Simulation summary

tetragonal Mo2N (dimolybdenum nitride) (space group No. 141), isolated [100] nanowire with a diameter of 0.93 nm, made, 24 atoms per unit cell, composition Mo16N8
functional: RPBE on rescaled r2SCAN geometries
remark: this method missed its lab check on elements' work functions
electron work function: 3.59 eV

homoepitaxial Ir adatom layer on Ir(100), lateral cell area: 1.19 nm²
functional: rev-vdW-DF2
remark: lies above a mixture of thinner and denser layers in rev-vdW-DF2
Φ at 2.5 adsorbates per nm²: 5.41 eV
Bader net charge per adsorbed species (mean) at 2.5/nm²: -0.09 e
Φ at 5.0 adsorbates per nm²: 5.46 eV
Bader net charge per adsorbed species (mean) at 5.0/nm²: -0.08 e
Φ at 7.6 adsorbates per nm²: 5.48 eV
Bader net charge per adsorbed species (mean) at 7.6/nm²: -0.08 e

initially bare RuAl(110), after adsorbing 4.0 O per nm², 1.00 nm² cell
functional: r2SCAN+rVV10
remark: a rebuilt layer, which a real surface needn't reach; r2SCAN+rVV10's magnetism here may be an artefact; this method missed its lab check on level shifts
E_vac − EF: 4.69 eV
change in surface work function compared with the surface before modification: -0.14 eV

hexagonal VSi2 (vanadium disilicide) (space group No. 180), isolated [0001] nanowire with a diameter of 0.82 nm, made, 27 atoms per unit cell, composition V9Si18
functional: r²SCAN
remark: this method missed its lab check on elements' work functions; magnetic here, unlike the bulk, perhaps spuriously
electron work function: 4.38 eV